First-principles data

Crystal	Space group	Method	Calculated difference between the minimum direct gap and the fundamental gap with the optimally tuned hybrid functional [eV]
RaScBO3F2	P-62c	an optimally tuned hybrid (PBE-based, with a spin-orbit correction)	0.21